compound & system & functional & remark & Fermi contact hyperfine constant of ⁷⁵As [MHz] & axial hyperfine interaction parameter b for ⁷⁵As (where A∥ = a + 2b) [MHz] \\
\hline
GaAs & tantalum interstitial defect (Ta(i)), charge +2, spin 3/2, about Td symmetry, nucleus: As with 4 Ga at 2.45 to 2.46 Å, 6.34 Å from the atom with the most spin, mean of 24 alike & PBEsol on HSE06 geometries & the isotropic part lacks core polarization; in a test radical the isotropic part was over 25% off the all-electron value & 2.58 & 0.46 \\